CH₃CH(CH₃)OH* → CH₃CH(CH₃)O* + H* on Mo(110) precovered with 4.5 N(CH₃)₂/nm² (slab cell with a surface area of 1.12 nm²) was studied in rev-vdW-DF2 (remark: this method missed its lab check on clean surfaces' barriers; the layer rearranges into a higher form than its reference, and a lower one may exist; it binds differently on the clean surface), where its change in transition-state energy from the clean surface, with both energies relative to the gas equals 0.84 eV.
The reaction O-H* + SiHMe3 → O-SiMe3* + H2 (first ligand exchange) on hydroxylated α-Al₂O₃(0001), with 15.3 bridging OH per nm² (A_cell = 1.37 nm²) was studied in HSE06-D3(BJ)//r²SCAN+rVV10, where its slab ε_LUMO referenced to the vacuum level (after the step, any evolved gas removed) equals -0.71 eV.
Within ωB97X-D3(BJ), the gas-phase oxidative addition of SiH₂Cl₂ to IrH(PF₃)₃ to form IrH₂(SiHCl₂)(PF₃)₃ is found to have a r(Si···H) in the product (cleaved bond) of 2.62 Å, a Mayer bond index for the cleaved Si-H bond in the product of 0.10, a length of the new iridium–silicon bond in the reaction product of 2.37 Å, a Mayer bond order of the new Ir-Si bond in the product of 0.76, a length of the new iridium–hydrogen bond in the reaction product of 1.62 Å and a Mayer bond order of the new Ir-H bond in the product of 0.74.
gaseous P(OH)2 (name: dihydroxophosphorus) was studied in binary-encounter-Bethe (BEB) theory on G0W0 levels//ωB97X-D3(BJ) (remark: not checked against measurements), where its electron energy E_max at peak ionization cross section equals 80 eV.
A surface C atom (bonded to 3 Si, and to C of the adsorbate; level with the adsorbate-free surface's top heavy atom) beside reacted InMe3 (split into CH3In (on C and Si), CH3 (on Si) and CH3 (on C)) on bare 4H-SiC(11-20) (coverage 0.93 per nm²) was studied in PBEsol ΔSCF on r²SCAN+rVV10 geometries (remark: its lab check passed, but had no case like this; other products may be lower), where its BE(C 1s) relative to E_vac of the surface prior to adsorption (single-line experimental calibration) equals 288.43 eV and its carbon 1s core-electron binding energy shift (ΔCEBE) from the same level in the substrate equals 0.33 eV.
Within PBE0-D3(BJ)//ωB97X-D3(BJ), the reactant complex of the gas-phase protolysis Hf(N(CH3)2)3Cp + CH3OH → Hf(N(CH3)2)2(CH3O)Cp + HN(CH3)2 (spin-zero state) (remark: not checked against measurements) is found to have a ΔH(298 K) relative to separated reactants of -30.8 kJ/mol.
Within HSE06 on r²SCAN geometries, Sn-substituted InSb (F-43m, 6.25% Sn occupancy on the In site, 9.0×10²⁰ cm⁻³) (periodic doping, neutral charge state, lattice vectors held at pristine r2SCAN+rVV10 values, SOC off) (remark: this method missed its lab check) is found to have a computed energy gap change of the dopant-free host with an equal number of excess electrons in a homogeneous neutralizing background of -0.036 eV.
The etch step (*NH)(*O)SiF2 + HCl(g) → (*NH)SiClF2 + *OH (HCl breaking the Si-O back bond; once the site has reacted with 1 HF) on a-Si₂N₂O (1.7 NH₂ nm⁻², 3.4 OH nm⁻², 3.4 NH nm⁻²) (Si site (starting bonds F 1.58, F 1.60, O 1.62, N 1.68 Å) whose 1.62 Å bond is broken, cell area 1.18 nm²) was studied in HSE06-D3(BJ)//r²SCAN+rVV10 (remark: r2SCAN+rVV10 missed its lab check on barriers; a higher saddle may lie on the way; its edge-sharing tetrahedra may be unusually reactive; one patch of a glass that a learned potential made; one site of one small amorphous model; the saddle covers only a later part of the step; the saddle covers only part of the step; the surface is metastable, as it has a lower form), where its ΔE‡_rev equals 1.00 eV.
In_P near the Al₂O₃/InP(001) interface with In termination of the InP (4.7 Å into the InP from interface 2, the lower cation-terminated (001) face of InP against Al2O3, at a site bonded to 4 In) was studied in HISS (remark: one site in one model; the same calculation in HSE06 missed its lab check), where its Et − Ev (+2/0), InP equals 0.68 eV, its Et − Ev (0/-1), InP equals 1.09 eV and its Et − Ev (-1/-2), InP equals 1.59 eV.
Within PBEsol ΔSCF on r²SCAN+rVV10 geometries, a W atom (in Cl4W; bonded to 4 Cl, and to N of the surface) of the adsorbed product of the step WCl5 → WCl4* + Cl* on bare, unpassivated (100) TiN (0.86 nm⁻² coverage) (remark: not checked against measurements; may be in another magnetic state; the product may have lower forms; less sure for a transition metal in a compound) is found to have a XPS chemical shift of W 4f7/2 vs. W bonded to 6 F in WF₆(g) (adsorbate-free surface work function added) of -10.36 eV.
Within HISS, interstitial O near the interface of amorphous ZrO2 on amorphous Al2O3 (4.4 Å into the amorphous ZrO2 from interface 2, bonded to 2 O + 1 Zr at charge +2, bonded to 3 Zr at charge -2, Fermi level at the VBM of amorphous ZrO2, against O2 molecules) (remark: one site in one model; includes a wider rearrangement of the stack; the defect moves or rebonds away from this site; its depth differs with its charge; not checked against measurements) is found to have a ΔHf (q = -2) of 5.36 eV.
Within RPBE, N₂H₄/Ni(111), clean surface (molecular adsorption, coverage 1.20 nm⁻²) is found to have a shortest adsorbate–surface N–Ni distance of 2.09 Å.
An ordered monolayer of the phosphonic acid C11H23O3P (R-PO(OH)2 → RPO3H* + ½ H2, R = undec-10-enyl) on clean Al(111) single-crystal surface (Γ = 4.84 molecules nm⁻², 1/cell) was studied in optB88-vdW on rev-vdW-DF2 geometries (remark: not checked against measurements; a thicker slab binds a little more weakly), where its reaction energy per molecule relative to the uncoated surface and gas-phase molecules (negative = favorable) equals -3.78 eV.
Within r2SCAN, PtSi (Pnma) (MnP-type structure, axes b < a < c, in tension along [010], other stresses relaxed) (remark: in r2SCAN the structure is unstable, or nearly so, even before it's strained) is found to have a transverse strain along [100] at 1% tensile strain of -0.3 %, a transverse strain along [100] at 2.5% tensile strain of -0.7 %, a transverse strain along [100] at 5% tensile strain of -1.3 %, a transverse strain along [100] at 7.5% tensile strain of -1.7 %, a transverse strain along [100] at 10% tensile strain of -2.0 % and a transverse strain along [100] at 12.5% tensile strain of -2.1 %.
An In atom (bonded to 6 O; 3.38 Å from the defect) at interstitial H (charge +1; as a hydroxyl; nearest metals Ga at 2.3 Å, In at 2.4 Å, Ga at 2.6 Å, In at 3.0 Å and In at 3.4 Å) in a-InGaO (In:Ga = 2:1) was studied in HSE06 on r²SCAN geometries (remark: such values missed their lab check, which had only other elements; a learned potential made the glass), where its ¹¹⁵In nuclear quadrupole coupling constant (C_Q) equals 354 MHz.
Within rev-vdW-DF2, CH₃F on the Si-terminated (110) surface of Mo₅Si₃ (remark: this method missed its lab check) is found to have a ΔE_ads (negative for stable adsorption) of -0.21 eV and a formation energy (gas-phase references: CH₄, HF, H₂) of 0.90 eV.